Simulation summary

1. monoclinic Ti<sub>8</sub>FeCo<sub>2</sub> (C2/m): r2SCAN states at the Fermi level per eV per atom of its element (Ti 3d) 0.56, states at the Fermi level per eV per atom of its element (Fe 3d) 0.24, states at the Fermi level per eV per atom of its element (Co 3d) 0.34
2. La6SbAs3P2 (C2/m): r²SCAN+rVV10 states at the Fermi level per eV per atom of its element (P 3p) 0.018
3. tetragonal LaFe<sub>4</sub>Al<sub>8</sub> (I4/mmm): r2SCAN states at the Fermi level per eV per atom of its element (La 5d) 0.38, states at the Fermi level per eV per atom of its element (La 4f) 0.087, states at the Fermi level per eV per atom of its element (Fe 3d) 0.87, states at the Fermi level per eV per atom of its element (Al 3p) 0.22
4. hexagonal LaMg<sub>2</sub> (P6<sub>3</sub>/mmc): r2SCAN states at the Fermi level per eV per atom of its element (La 5d) 1.75, states at the Fermi level per eV per atom of its element (La 4f) 0.15
5. Zr4InAlC2 (P-6m2): r2SCAN states at the Fermi level per eV per atom of its element (Zr 4d) 0.43, states at the Fermi level per eV per atom of its element (In 5s) 0.032, states at the Fermi level per eV per atom of its element (In 5p) 0.12, states at the Fermi level per eV per atom of its element (Al 3p) 0.13, states at the Fermi level per eV per atom of its element (C 2p) 0.032
6. tetragonal Nb<sub>2</sub>Ni<sub>2</sub>Zn (P4/mbm): r2SCAN states at the Fermi level per eV per atom of its element (Nb 4d) 1.03, states at the Fermi level per eV per atom of its element (Ni 3d) 0.52, states at the Fermi level per eV per atom of its element (Zn 3d) 0.015
7. NbZnBa2O6 (No. 225): r2SCAN states at the Fermi level per eV per atom of its element (Ba 5d) 0.026, states at the Fermi level per eV per atom of its element (Zn 3d) 0.22, states at the Fermi level per eV per atom of its element (Nb 4d) 0.023, states at the Fermi level per eV per atom of its element (O 2p) 0.73
8. CaLaRh2Al (Imm2): r2SCAN states at the Fermi level per eV per atom of its element (Ca 3d) 0.17, states at the Fermi level per eV per atom of its element (La 5d) 0.65, states at the Fermi level per eV per atom of its element (La 4f) 0.077, states at the Fermi level per eV per atom of its element (Rh 4d) 0.27, states at the Fermi level per eV per atom of its element (Al 3p) 0.53
9. rhombohedral Sr<sub>2</sub>IrAl (R3m): r²SCAN+rVV10 states at the Fermi level per eV per atom of its element (Sr 4d) 0.54, states at the Fermi level per eV per atom of its element (Ir 5d) 0.33, states at the Fermi level per eV per atom of its element (Al 3p) 0.42
10. orthorhombic Nb<sub>3</sub>BAs (Cmcm): r2SCAN states at the Fermi level per eV per atom of its element (Nb 4d) 0.67, states at the Fermi level per eV per atom of its element (B 2p) 0.13, states at the Fermi level per eV per atom of its element (As 4s) 0.012, states at the Fermi level per eV per atom of its element (As 4p) 0.11
11. rhombohedral CaCoIr<sub>2</sub>Ga<sub>4</sub> (R-3m): r2SCAN states at the Fermi level per eV per atom of its element (Ca 3d) 0.28, states at the Fermi level per eV per atom of its element (Co 3d) 0.53, states at the Fermi level per eV per atom of its element (Ir 5d) 0.42, states at the Fermi level per eV per atom of its element (Ga 4s) 0.040, states at the Fermi level per eV per atom of its element (Ga 4p) 0.23
12. Y3MgNi14 (R3m): r2SCAN states at the Fermi level per eV per atom of its element (Y 4d) 0.36, states at the Fermi level per eV per atom of its element (Ni 3d) 0.79